DFT results

crystal, space group, case, theory, remark, result
TlZnCl3, "Cc, #9", "neutral vacant Cl site (site 3 of 3), supercell of 30 atoms", DFT-PBEsol, -, net spin magnetic moment per cell 1 Bohr magnetons; highest spin moment of any atom 0.110 Bohr magnetons
Fe2Pd2Ni3Pt3, "P1, #1", -, DFT-r2SCAN, -, theoretical energy band gap 0.00 eV
La3Pd2Ni7, "C2/m, #12", -, DFT-PBEsol, -, density of electronic states g(E) within roughly 0.4 eV on either side of the Fermi level 0.775 states/eV per atom
Cs2AgCl7(010) surface, "I4/mmm, #139", 15.1 Å thick film, DFT-HSE06, -, surface energy per unit area 0.08 J/m^2
Ca2MnBiO6(010) surface, "C2/m, #12", 11.1 Å thick film, r2SCAN+rVV10, not the ground state, density of electronic states g(E) within roughly 0.2 eV on either side of the Fermi level 0.128 states/eV per atom; electron spin polarization in an energy window around EF 42.50 %; highest spin moment of any atom 2.698 Bohr magnetons
BaFeRhP2, "I-4m2, #119", -, DFT-PBEsol, -, compression modulus 100 GPa
HfWCr4, "F-43m, #216", "Ti replacing Cr, substituted fraction x = 1/16", DFT-r2SCAN, -, cell parameter a 6.936 Å; mean dopant-site bond length (CN = 6) 2.516 Å; ΔV_atom/V_atom 1.389 %
Pt5SSe5Te4, P3m1, "Sb substituting for Se (site 4 of 5), 1 in 15", r2SCAN-L, -, density of electronic states g(E) within roughly 0.4 eV on either side of the Fermi level 0.343 states/eV per atom